Computed values

Compound  Symmetry  Case  Method  Theoretical E_gap [eV]
AlGaSe5  I-4  at 2 GPa  HSE12s  2.36
CaLa2GeO  P4/mmm, No. 123  on the lattice of CaLa2SnO  r2SCAN+rVV10  0.00